We ran SevenNet-0 (machine-learned potential) on Ti2Au2AlIn [Amm2] and found that its Debye temperature from elastic constants is 208.7 K.